DFT results

Within r²SCAN+SOC, W substituting for Mo in MoYBa2O6 (Fm-3m, cubic) (1 of 4 replaced) is found to have a mean density of states in a window of roughly ±0.4 eV centred on EF of 0.379 states/eV per atom.

Pd8Pt3Mg2 (P-1, triclinic) was studied in rev-vdW-DF2, where its mean density of states in a window of roughly ±0.4 eV centred on EF equals 1.087 states/eV per atom.

Ir3S2 (R32, rhombohedral) was studied in HSE06, where its mean density of states in a window of roughly ±0.4 eV centred on EF equals 0.459 states/eV per atom.

Within r²SCAN+SOC, Ge substituting for Al in AlAgPdHf (F-43m, cubic) (1 of 8 replaced) is found to have a mean density of states in a window of roughly ±0.4 eV centred on EF of 0.346 states/eV per atom.

A neutral Mo monovacancy (site 4 of 7) in Mo13Ti3 (Amm2, orthorhombic) (simulation box of 32 atoms) was studied in PBEsol, where its mean density of states in a window of roughly ±0.4 eV centred on EF equals 0.757 states/eV per atom.

Within SOGGA11, a neutral Au monovacancy (next to 11 Au and 1 Ti) in Au8Ti (I4/mmm, tetragonal) (simulation box of 27 atoms) is found to have a mean density of states in a window of roughly ±0.4 eV centred on EF of 0.692 states/eV per atom.

Within r2SCAN, a neutral W-on-Ta antisite in TaNb3W2C3 (P3m1) (36-atom cell) is found to have a mean density of states in a window of roughly ±0.4 eV centred on EF of 0.369 states/eV per atom.

A neutral He interstitial in MnFe6Ga (P-6m2) (24-atom cell) was studied in PBEsol (remark: doubtful), where its mean density of states in a window of roughly ±0.4 eV centred on EF equals 1.006 states/eV per atom, its near-EF spin polarization equals 0.56 %, its net magnetic moment of the simulation cell (spin only) equals 18.86 μB and its highest spin magnetic moment among all atomic sites equals 2.502 μB.

Within AM05, Mn substituting for Cu in ZnCuNiRh (F-43m, cubic) (1 of 8 replaced) is found to have a mean density of states in a window of roughly ±0.4 eV centred on EF of 1.179 states/eV per atom, a near-EF spin polarization of -3.44 %, a net magnetic moment of the simulation cell (spin only) of 5.508 μB and a highest spin magnetic moment among all atomic sites of 3.175 μB.

B2 PdAl (Pm-3m) was studied in AM05 (remark: doubtful), where its mean density of states in a window of roughly ±0.4 eV centred on EF equals 0.335 states/eV per atom.

Neutral antisite W on the Ta sublattice (site 4 of 5) in ordered Ta7W0.5Mo0.5 (P4/mmm, tetragonal) (simulation box of 32 atoms) was studied in r2SCAN, where its mean density of states in a window of roughly ±0.4 eV centred on EF equals 1.133 states/eV per atom.

Within PBEsol, CrK2FrO4 (I-42m, tetragonal) is found to have a mean density of states in a window of roughly ±0.4 eV centred on EF of 0.343 states/eV per atom, a near-EF spin polarization of 98.56 % and a highest spin magnetic moment among all atomic sites of 0.762 μB.

Within vdW-DF2, TiZr3La4Si4 (I-42m, tetragonal) is found to have a mean density of states in a window of roughly ±0.4 eV centred on EF of 1.231 states/eV per atom.

Ti3Zr2Hf2N7 (R3m, rhombohedral) was studied in r2SCAN, where its mean density of states in a window of roughly ±0.4 eV centred on EF equals 0.359 states/eV per atom.

Within HSE03, a neutral Pt monovacancy (site 1 of 3) in ZnPt4Ca2Si3 (P-4m2, tetragonal) (simulation box of 40 atoms) is found to have a mean density of states in a window of roughly ±0.4 eV centred on EF of 0.422 states/eV per atom.

LaScPd2 (P4/mmm) was studied in optPBE-vdW, where its mean density of states in a window of roughly ±0.4 eV centred on EF equals 0.886 states/eV per atom.